Computed values

low-density a-InGaZnO4 model with ρ = 5.53 g·cm⁻³, Ga atom (bonded to 4 O at 1.83 to 1.89 Å), quenched sample no. 2, free of defects by LAK on r²SCAN geometries (remark: such values missed their lab check; a learned potential made the glass) => quadrupole coupling C_Q of ⁷¹Ga -15.8 MHz